Computed values

| compound | space group | system | method | result |
|---|---|---|---|---|
| NiAs-type VP | P63/mmc | - | r2SCAN+rVV10 | incompressibility 125 GPa |
| orthorhombic Mn$_{5}$Co$_{6}$Si | Immm | (101) surface plane | r2SCAN meta-GGA | surface formation energy 2.46 J/m² |